First-principles data

When PtYAsO [P4/nmm] is calculated with r2SCAN meta-GGA, the per-atom electron population of the occupied Y(4d) states is 1.3, the band center ε_4d − EF of occupied Y states is -4.78 eV, the per-atom electron population of the occupied Pt(5d) states is 8.8, the band center ε_5d − EF of occupied Pt states is -4.22 eV, the per-atom electron population of the occupied As(4s) states is 1.7 and the band center ε_4s − EF of occupied As states is -12.17 eV.

When Pd5Ni2Fe [Pbam] is calculated with r2SCAN meta-GGA, the per-atom electron population of the occupied Fe(3d) states is 6.4, the band center ε_3d − EF of occupied Fe states is -3.92 eV, the per-atom electron population of the occupied Ni(3d) states is 8.7, the band center ε_3d − EF of occupied Ni states is -1.89 eV, the per-atom electron population of the occupied Pd(4d) states is 9.3 and the band center ε_4d − EF of occupied Pd states is -3.07 eV.

When IrK2Cs2O4 [C2/m] is calculated with r2SCAN meta-GGA, the per-atom electron population of the occupied O(2p) states is 5.1 and the centroid of the occupied O 2p PDOS (E_VBM = 0) is -2.90 eV.

We ran r²SCAN+rVV10 on UCsOSe2 [P2_1/m] and found that its per-atom electron population of the occupied Cs(5p) states is 6.0, its centroid of the occupied Cs 5p PDOS (E_VBM = 0) is -7.70 eV, its per-atom electron population of the occupied U(6d) states is 2.1, its centroid of the occupied U 6d PDOS (E_VBM = 0) is -3.04 eV, its per-atom electron population of the occupied U(5f) states is 2.7 and its centroid of the occupied U 5f PDOS (E_VBM = 0) is -1.25 eV.

When Ge11Si18As3 [P1] is calculated with r2SCAN meta-GGA, the per-atom electron population of the occupied Ge(4s) states is 1.3, the band center ε_4s − EF of occupied Ge states is -10.18 eV, the per-atom electron population of the occupied Ge(4p) states is 2.7, the band center ε_4p − EF of occupied Ge states is -4.64 eV, the per-atom electron population of the occupied Si(3p) states is 2.7 and the band center ε_3p − EF of occupied Si states is -4.84 eV.

We ran r2SCAN meta-GGA on Rh4Ni3Cr [Pmma] and found that its per-atom electron population of the occupied Cr(3d) states is 4.9, its band center ε_3d − EF of occupied Cr states is -2.54 eV, its per-atom electron population of the occupied Ni(3d) states is 8.7, its band center ε_3d − EF of occupied Ni states is -2.22 eV, its per-atom electron population of the occupied Rh(4d) states is 8.3 and its band center ε_4d − EF of occupied Rh states is -3.07 eV.

We ran r²SCAN+U on NiTiF6 [Fm-3m] and found that its per-atom electron population of the occupied Ni(3d) states is 8.1, its centroid of the occupied Ni 3d PDOS (E_VBM = 0) is -1.38 eV, its per-atom electron population of the occupied Ti(3d) states is 1.7, its centroid of the occupied Ti 3d PDOS (E_VBM = 0) is -3.87 eV, its per-atom electron population of the occupied F(2p) states is 5.6 and its centroid of the occupied F 2p PDOS (E_VBM = 0) is -2.78 eV.

When C10H10Cl2O3 [P21] is calculated with r²SCAN+rVV10, the per-atom electron population of the occupied C(2p) states is 2.7, the centroid of the occupied C 2p PDOS (E_VBM = 0) is -4.78 eV, the per-atom electron population of the occupied H(1s) states is 0.6, the centroid of the occupied H 1s PDOS (E_VBM = 0) is -5.36 eV, the per-atom electron population of the occupied O(2p) states is 4.7 and the centroid of the occupied O 2p PDOS (E_VBM = 0) is -3.58 eV.

When Sc3PdAg2 [P4/mmm] is calculated with r2SCAN meta-GGA, the per-atom electron population of the occupied Sc(3d) states is 1.8, the band center ε_3d − EF of occupied Sc states is -1.95 eV, the per-atom electron population of the occupied Pd(4d) states is 9.3, the band center ε_4d − EF of occupied Pd states is -3.67 eV, the per-atom electron population of the occupied Ag(4d) states is 9.7 and the band center ε_4d − EF of occupied Ag states is -5.38 eV.

When Ag3Au8Zn2 [Cmmm] is calculated with r2SCAN meta-GGA, the per-atom electron population of the occupied Ag(4d) states is 9.9, the band center ε_4d − EF of occupied Ag states is -4.44 eV, the per-atom electron population of the occupied Au(5d) states is 9.8, the band center ε_5d − EF of occupied Au states is -4.51 eV, the per-atom electron population of the occupied Zn(3d) states is 10 and the band center ε_3d − EF of occupied Zn states is -7.65 eV.

We ran r²SCAN+U on Mn3OF5 [Cm] and found that its per-atom electron population of the occupied Mn(3d) states is 5.0, its centroid of the occupied Mn 3d PDOS (E_VBM = 0) is -3.30 eV, its per-atom electron population of the occupied O(2p) states is 5.1, its centroid of the occupied O 2p PDOS (E_VBM = 0) is -3.62 eV, its per-atom electron population of the occupied F(2p) states is 5.7 and its centroid of the occupied F 2p PDOS (E_VBM = 0) is -5.63 eV.

We ran r2SCAN meta-GGA on AgNi3Ca2Sb4 [P-4m2] and found that its per-atom electron population of the occupied Ni(3d) states is 9.0, its band center ε_3d − EF of occupied Ni states is -1.82 eV, its per-atom electron population of the occupied Ag(4d) states is 9.8, its band center ε_4d − EF of occupied Ag states is -5.50 eV, its per-atom electron population of the occupied Sb(5s) states is 1.7 and its band center ε_5s − EF of occupied Sb states is -9.85 eV.

We ran r2SCAN meta-GGA on CeUO5 [C2/c] and found that its per-atom electron population of the occupied Ce(5d) states is 1.3, its centroid of the occupied Ce 5d PDOS (E_VBM = 0) is -2.77 eV, its per-atom electron population of the occupied Ce(4f) states is 0.9, its centroid of the occupied Ce 4f PDOS (E_VBM = 0) is -1.43 eV, its per-atom electron population of the occupied U(6d) states is 1.6 and its centroid of the occupied U 6d PDOS (E_VBM = 0) is -3.20 eV.

When V2ScK3O8 [P-3m1] is calculated with r2SCAN meta-GGA, the per-atom electron population of the occupied K(3p) states is 6.0, the centroid of the occupied K 3p PDOS (E_VBM = 0) is -11.29 eV, the per-atom electron population of the occupied Sc(3d) states is 1.2, the centroid of the occupied Sc 3d PDOS (E_VBM = 0) is -2.67 eV, the per-atom electron population of the occupied V(3d) states is 3.0 and the centroid of the occupied V 3d PDOS (E_VBM = 0) is -2.89 eV.

We ran r2SCAN meta-GGA on orthorhombic Y(CO3)(OH) and found that its per-atom electron population of the occupied Y(4d) states is 1.1, its centroid of the occupied Y 4d PDOS (E_VBM = 0) is -3.12 eV, its per-atom electron population of the occupied H(1s) states is 0.3, its centroid of the occupied H 1s PDOS (E_VBM = 0) is -4.67 eV, its per-atom electron population of the occupied C(2p) states is 1.4 and its centroid of the occupied C 2p PDOS (E_VBM = 0) is -6.01 eV.

When Ca8N4Se [F-43m] is calculated with r2SCAN meta-GGA, the per-atom electron population of the occupied N(2p) states is 4.9, the centroid of the occupied N 2p PDOS (E_VBM = 0) is -1.92 eV, the per-atom electron population of the occupied Se(4p) states is 5.4 and the centroid of the occupied Se 4p PDOS (E_VBM = 0) is -3.62 eV.

We ran r2SCAN meta-GGA on Ag2PtLa3 [Cmmm] and found that its per-atom electron population of the occupied Ag(4d) states is 9.7 and its band center ε_4d − EF of occupied Ag states is -5.11 eV.

When Ba2OS [Pmn2_1] is calculated with r²SCAN+rVV10, the per-atom electron population of the occupied Ba(5p) states is 6.0, the centroid of the occupied Ba 5p PDOS (E_VBM = 0) is -11.43 eV, the per-atom electron population of the occupied O(2p) states is 5.4, the centroid of the occupied O 2p PDOS (E_VBM = 0) is -1.04 eV, the per-atom electron population of the occupied S(3p) states is 5.4 and the centroid of the occupied S 3p PDOS (E_VBM = 0) is -0.88 eV.

When RhCrAs2 [Pmn2_1] is calculated with r2SCAN meta-GGA, the per-atom electron population of the occupied Cr(3d) states is 5.0, the band center ε_3d − EF of occupied Cr states is -2.45 eV, the per-atom electron population of the occupied Rh(4d) states is 8.3, the band center ε_4d − EF of occupied Rh states is -3.32 eV, the per-atom electron population of the occupied As(4s) states is 1.6 and the band center ε_4s − EF of occupied As states is -11.96 eV.

We ran r2SCAN meta-GGA on RuNiLa2 [P2_1/m] and found that its per-atom electron population of the occupied Ru(4d) states is 7.5 and its band center ε_4d − EF of occupied Ru states is -1.73 eV.

When TlVO9S2 [P2_12_12_1] is calculated with r2SCAN meta-GGA, the per-atom electron population of the occupied Tl(6s) states is 1.9, the centroid of the occupied Tl 6s PDOS (E_VBM = 0) is -1.47 eV, the per-atom electron population of the occupied Tl(6p) states is 0.4, the centroid of the occupied Tl 6p PDOS (E_VBM = 0) is -3.80 eV, the per-atom electron population of the occupied V(3d) states is 2.9 and the centroid of the occupied V 3d PDOS (E_VBM = 0) is -3.79 eV.

When Zn8AuPt2 [Immm] is calculated with r2SCAN meta-GGA, the per-atom electron population of the occupied Pt(5d) states is 9.4, the band center ε_5d − EF of occupied Pt states is -3.69 eV, the per-atom electron population of the occupied Au(5d) states is 9.8, the band center ε_5d − EF of occupied Au states is -5.51 eV, the per-atom electron population of the occupied Zn(3d) states is 10 and the band center ε_3d − EF of occupied Zn states is -7.69 eV.

When Y6O [Pnma] is calculated with r2SCAN meta-GGA, the per-atom electron population of the occupied Y(4d) states is 2.0, the band center ε_4d − EF of occupied Y states is -1.03 eV, the per-atom electron population of the occupied O(2p) states is 4.9 and the band center ε_2p − EF of occupied O states is -5.91 eV.

When Mn2TlCs3Cl8 [P-3m1] is calculated with r²SCAN+U+rVV10, the per-atom electron population of the occupied Cs(5p) states is 6.0, the centroid of the occupied Cs 5p PDOS (E_VBM = 0) is -7.15 eV, the per-atom electron population of the occupied Tl(6s) states is 1.9, the centroid of the occupied Tl 6s PDOS (E_VBM = 0) is -3.10 eV, the per-atom electron population of the occupied Tl(6p) states is 0.9 and the per-atom electron population of the occupied Mn(3d) states is 5.2.

When PbSrGeO5 [C2/c] is calculated with r2SCAN meta-GGA, the per-atom electron population of the occupied Pb(6s) states is 0.9, the centroid of the occupied Pb 6s PDOS (E_VBM = 0) is -6.86 eV, the per-atom electron population of the occupied Pb(6p) states is 0.9, the centroid of the occupied Pb 6p PDOS (E_VBM = 0) is -3.25 eV, the per-atom electron population of the occupied Ge(4s) states is 0.6 and the centroid of the occupied Ge 4s PDOS (E_VBM = 0) is -6.38 eV.

We ran r2SCAN meta-GGA on RuMoNb4 [P4/mmm] and found that its per-atom electron population of the occupied Nb(4d) states is 4.1, its band center ε_4d − EF of occupied Nb states is -2.32 eV, its per-atom electron population of the occupied Mo(4d) states is 5.3, its band center ε_4d − EF of occupied Mo states is -2.13 eV, its per-atom electron population of the occupied Ru(4d) states is 7.2 and its band center ε_4d − EF of occupied Ru states is -3.17 eV.

When CdZn(SeCN)4 [I-4] is calculated with r2SCAN meta-GGA, the per-atom electron population of the occupied N(2p) states is 3.8, the centroid of the occupied N 2p PDOS (E_VBM = 0) is -4.10 eV, the per-atom electron population of the occupied Se(4p) states is 4.3 and the centroid of the occupied Se 4p PDOS (E_VBM = 0) is -1.70 eV.

When BaCoGa2 [Cmcm] is calculated with r2SCAN meta-GGA, the per-atom electron population of the occupied Ga(4p) states is 2.6 and the band center ε_4p − EF of occupied Ga states is -2.69 eV.

We ran r2SCAN meta-GGA on RbCN5O3 [P21/c] and found that its per-atom electron population of the occupied O(2p) states is 4.4 and its centroid of the occupied O 2p PDOS (E_VBM = 0) is -3.96 eV.

We ran r²SCAN+rVV10 on C13H19ClO3 [P-1] and found that its per-atom electron population of the occupied Cl(3p) states is 5.2 and its centroid of the occupied Cl 3p PDOS (E_VBM = 0) is -2.35 eV.

We ran r²SCAN+U on Cu2YbCa2O4Cl2 [I4/mmm] and found that its per-atom electron population of the occupied Yb(5d) states is 1.1, its band center ε_5d − EF of occupied Yb states is -4.85 eV, its per-atom electron population of the occupied Yb(4f) states is 13.5, its band center ε_4f − EF of occupied Yb states is -1.47 eV, its per-atom electron population of the occupied Cu(3d) states is 9.4 and its band center ε_3d − EF of occupied Cu states is -3.92 eV.

We ran r2SCAN meta-GGA on Sr2Au9Zn3 [C222] and found that its per-atom electron population of the occupied Au(5d) states is 9.8, its band center ε_5d − EF of occupied Au states is -4.56 eV, its per-atom electron population of the occupied Zn(3d) states is 10 and its band center ε_3d − EF of occupied Zn states is -7.53 eV.